Computed values

SrMo2N3 (space group P-6m2)
functional: r2SCAN+rVV10
calculated density: 7.83 g/cm^3
energy above the convex hull of competing phases: 137 meV per atom
atomization energy per atom: 5.45 eV/atom
DOS(EF): 0.17 per eV per atom